Relaxed structures from a DFT study of CF adsorbed on Ru(0001) precovered with 9.8 O per nm²

They can include metastable forms and reference structures, such as a clean host or a free molecule. Learned potentials proposed many of the starting structures, and made any amorphous part.

A slab (CFO10Ru64), relaxed in rev-vdW-DF2 with the first 32 atoms held:
76
Lattice="10.8425 0 0 -5.4212 9.3898 0 0 0 22.5" pbc="T T F"
Ru 0 1.565 6
Ru 2.711 1.565 6
Ru 5.421 1.565 6
Ru 8.132 1.565 6
Ru -1.355 3.912 6
Ru 1.355 3.912 6
Ru 4.066 3.912 6
Ru 6.777 3.912 6
Ru -2.711 6.26 6
Ru 0 6.26 6
Ru 2.711 6.26 6
Ru 5.421 6.26 6
Ru -4.066 8.607 6
Ru -1.355 8.607 6
Ru 1.355 8.607 6
Ru 4.066 8.607 6
Ru 1.355 0.783 8.138
Ru 4.066 0.783 8.138
Ru 6.777 0.783 8.138
Ru 9.487 0.783 8.138
Ru 0 3.13 8.138
Ru 2.711 3.13 8.138
Ru 5.421 3.13 8.138
Ru 8.132 3.13 8.138
Ru -1.355 5.477 8.138
Ru 1.355 5.477 8.138
Ru 4.066 5.477 8.138
Ru 6.777 5.477 8.138
Ru -2.711 7.825 8.138
Ru 0 7.825 8.138
Ru 2.711 7.825 8.138
Ru 5.421 7.825 8.138
Ru 4.069 3.885 10.223
Ru -4.04 8.618 10.223
Ru 1.339 8.616 10.226
Ru 0.012 1.576 10.257
Ru 2.69 1.577 10.336
Ru 5.425 1.575 10.271
Ru 8.103 1.562 10.292
Ru -1.343 3.905 10.26
Ru 1.352 3.897 10.257
Ru 6.756 3.904 10.265
Ru -2.714 6.282 10.265
Ru -0.013 6.286 10.292
Ru 2.715 6.274 10.274
Ru 5.418 6.262 10.28
Ru -1.362 8.599 10.271
Ru 4.056 8.597 10.273
Ru 9.466 0.805 12.35
Ru 1.324 5.484 12.35
Ru 1.34 0.769 12.437
Ru 4.052 0.79 12.433
Ru 2.714 3.149 12.437
Ru 8.111 3.102 12.415
Ru -1.343 5.509 12.415
Ru 4.07 5.542 12.441
Ru 6.778 5.476 12.432
Ru 2.757 7.798 12.437
Ru 5.367 7.788 12.441
Ru 6.852 0.755 12.457
Ru 0.021 3.118 12.464
Ru 5.416 3.139 12.474
Ru -2.721 7.824 12.474
Ru 0.059 7.773 12.456
O 5.439 1.534 13.647
O -1.36 3.915 13.62
O -1.32 8.608 13.647
O -0.076 1.498 13.66
O 6.789 3.913 13.667
O 1.375 4.011 13.66
O 4.039 3.956 13.673
O -2.706 6.248 13.667
O -4.117 8.608 13.673
O 1.439 8.557 13.708
C 4.075 7.037 13.786
F 4.067 7.039 15.097

A slab (CFO10Ru64), relaxed in rev-vdW-DF2 with the first 32 atoms held:
76
Lattice="10.8425 0 0 -5.4212 9.3898 0 0 0 22.5" pbc="T T F"
Ru 0 1.565 6
Ru 2.711 1.565 6
Ru 5.421 1.565 6
Ru 8.132 1.565 6
Ru -1.355 3.912 6
Ru 1.355 3.912 6
Ru 4.066 3.912 6
Ru 6.777 3.912 6
Ru -2.711 6.26 6
Ru 0 6.26 6
Ru 2.711 6.26 6
Ru 5.421 6.26 6
Ru -4.066 8.607 6
Ru -1.355 8.607 6
Ru 1.355 8.607 6
Ru 4.066 8.607 6
Ru 1.355 0.783 8.138
Ru 4.066 0.783 8.138
Ru 6.777 0.783 8.138
Ru 9.487 0.783 8.138
Ru 0 3.13 8.138
Ru 2.711 3.13 8.138
Ru 5.421 3.13 8.138
Ru 8.132 3.13 8.138
Ru -1.355 5.477 8.138
Ru 1.355 5.477 8.138
Ru 4.066 5.477 8.138
Ru 6.777 5.477 8.138
Ru -2.711 7.825 8.138
Ru 0 7.825 8.138
Ru 2.711 7.825 8.138
Ru 5.421 7.825 8.138
Ru 4.063 3.881 10.21
Ru -4.043 8.615 10.223
Ru 1.335 8.609 10.217
Ru 0.012 1.577 10.253
Ru 2.689 1.583 10.306
Ru 5.436 1.575 10.309
Ru 8.119 1.562 10.25
Ru -1.354 3.906 10.281
Ru 1.361 3.906 10.256
Ru 6.767 3.909 10.264
Ru -2.709 6.285 10.254
Ru -0.016 6.289 10.29
Ru 2.721 6.268 10.274
Ru 5.421 6.26 10.288
Ru -1.363 8.597 10.264
Ru 4.058 8.609 10.297
Ru 1.327 5.496 12.347
Ru 1.336 0.78 12.415
Ru 4.072 0.842 12.375
Ru 6.798 0.77 12.426
Ru 9.49 0.801 12.421
Ru 2.74 3.123 12.443
Ru 5.391 3.113 12.435
Ru -1.341 5.519 12.417
Ru 6.79 5.485 12.423
Ru 0.045 7.798 12.427
Ru 2.755 7.766 12.447
Ru 5.357 7.795 12.445
Ru 0.04 3.136 12.466
Ru 8.092 3.107 12.483
Ru 4.08 5.535 12.454
Ru -2.723 7.824 12.47
O -1.326 3.963 13.634
O 1.404 4.022 13.647
O -1.306 8.726 13.612
O 0.027 1.537 13.682
O 8.121 1.506 13.696
O 4.066 3.917 13.68
O 6.707 3.921 13.669
O -2.696 6.254 13.682
O -4.113 8.612 13.66
O 1.389 8.555 13.672
C 4.07 7.029 13.798
F 4.069 7.032 15.109

A slab (CFO10Ru64), relaxed in rev-vdW-DF2 with the first 32 atoms held:
76
Lattice="10.8425 0 0 -5.4212 9.3898 0 0 0 22.5" pbc="T T F"
Ru 0 1.565 6
Ru 2.711 1.565 6
Ru 5.421 1.565 6
Ru 8.132 1.565 6
Ru -1.355 3.912 6
Ru 1.355 3.912 6
Ru 4.066 3.912 6
Ru 6.777 3.912 6
Ru -2.711 6.26 6
Ru 0 6.26 6
Ru 2.711 6.26 6
Ru 5.421 6.26 6
Ru -4.066 8.607 6
Ru -1.355 8.607 6
Ru 1.355 8.607 6
Ru 4.066 8.607 6
Ru 1.355 0.783 8.138
Ru 4.066 0.783 8.138
Ru 6.777 0.783 8.138
Ru 9.487 0.783 8.138
Ru 0 3.13 8.138
Ru 2.711 3.13 8.138
Ru 5.421 3.13 8.138
Ru 8.132 3.13 8.138
Ru -1.355 5.477 8.138
Ru 1.355 5.477 8.138
Ru 4.066 5.477 8.138
Ru 6.777 5.477 8.138
Ru -2.711 7.825 8.138
Ru 0 7.825 8.138
Ru 2.711 7.825 8.138
Ru 5.421 7.825 8.138
Ru -1.351 3.888 10.248
Ru 1.346 3.899 10.248
Ru 4.064 3.899 10.243
Ru 1.369 8.617 10.241
Ru 0.006 1.577 10.271
Ru 2.683 1.566 10.302
Ru 5.432 1.575 10.262
Ru 8.111 1.577 10.335
Ru 6.774 3.898 10.259
Ru -2.707 6.271 10.272
Ru -0.001 6.268 10.262
Ru 2.707 6.286 10.286
Ru 5.408 6.295 10.284
Ru -4.079 8.613 10.252
Ru -1.362 8.598 10.277
Ru 4.071 8.598 10.264
Ru 6.739 5.481 12.349
Ru 1.419 0.764 12.443
Ru 4.04 0.803 12.356
Ru 6.758 0.784 12.431
Ru 9.474 0.793 12.437
Ru 2.695 3.111 12.425
Ru 8.127 3.143 12.43
Ru 1.355 5.461 12.435
Ru 4.08 5.49 12.428
Ru -1.347 5.575 12.424
Ru -2.624 7.773 12.425
Ru -0.077 7.765 12.431
Ru 0.004 3.126 12.475
Ru 5.432 3.118 12.473
Ru 2.707 7.824 12.471
Ru 5.446 7.769 12.45
O -1.382 3.974 13.635
O 1.288 8.613 13.65
O 0.023 1.529 13.661
O 5.337 1.491 13.667
O 1.361 3.903 13.688
O 4.065 3.907 13.659
O 6.799 4.009 13.659
C 2.707 6.238 13.688
O -3.975 8.541 13.651
O 4.089 8.622 13.674
O -1.352 7.039 13.821
F 2.714 6.233 14.999

A slab (CFO10Ru64), relaxed in rev-vdW-DF2 with the first 32 atoms held:
76
Lattice="10.8425 0 0 -5.4212 9.3898 0 0 0 22.5" pbc="T T F"
Ru 0 1.565 6
Ru 2.711 1.565 6
Ru 5.421 1.565 6
Ru 8.132 1.565 6
Ru -1.355 3.912 6
Ru 1.355 3.912 6
Ru 4.066 3.912 6
Ru 6.777 3.912 6
Ru -2.711 6.26 6
Ru 0 6.26 6
Ru 2.711 6.26 6
Ru 5.421 6.26 6
Ru -4.066 8.607 6
Ru -1.355 8.607 6
Ru 1.355 8.607 6
Ru 4.066 8.607 6
Ru 1.355 0.783 8.138
Ru 4.066 0.783 8.138
Ru 6.777 0.783 8.138
Ru 9.487 0.783 8.138
Ru 0 3.13 8.138
Ru 2.711 3.13 8.138
Ru 5.421 3.13 8.138
Ru 8.132 3.13 8.138
Ru -1.355 5.477 8.138
Ru 1.355 5.477 8.138
Ru 4.066 5.477 8.138
Ru 6.777 5.477 8.138
Ru -2.711 7.825 8.138
Ru 0 7.825 8.138
Ru 2.711 7.825 8.138
Ru 5.421 7.825 8.138
Ru -0.003 1.566 10.246
Ru 8.142 1.572 10.238
Ru 1.344 3.934 10.217
Ru 6.797 3.925 10.228
Ru 0.01 6.237 10.245
Ru -4.053 8.616 10.238
Ru 2.701 1.568 10.283
Ru 5.424 1.566 10.278
Ru -1.363 3.909 10.344
Ru 4.054 3.915 10.294
Ru 2.681 6.246 10.26
Ru 5.441 6.244 10.258
Ru -2.724 6.252 10.274
Ru -1.367 8.597 10.257
Ru 1.345 8.61 10.264
Ru 4.067 8.622 10.301
Ru 1.359 0.742 12.403
Ru 6.748 0.689 12.437
Ru 9.438 0.759 12.398
Ru 0.021 3.139 12.418
Ru 2.757 3.095 12.447
Ru 8.108 3.119 12.445
Ru -1.348 5.48 12.423
Ru 4.075 5.504 12.403
Ru 2.735 7.842 12.356
Ru 5.416 7.845 12.426
Ru -2.726 7.867 12.42
Ru -0.012 7.923 12.406
Ru 4.155 0.794 12.497
Ru 5.367 3.132 12.454
Ru 6.775 5.437 12.487
Ru 1.359 5.461 12.476
O -0.021 1.548 13.615
O -0.018 6.325 13.628
O 2.744 6.355 13.632
O 8.099 1.506 13.661
O 6.751 3.85 13.706
O 1.385 3.859 13.692
O -2.657 6.279 13.652
O 5.38 6.271 13.663
O -4.059 8.631 13.69
C 4.049 2.396 13.784
O 0.023 9.349 13.821
F 4.064 2.384 15.093
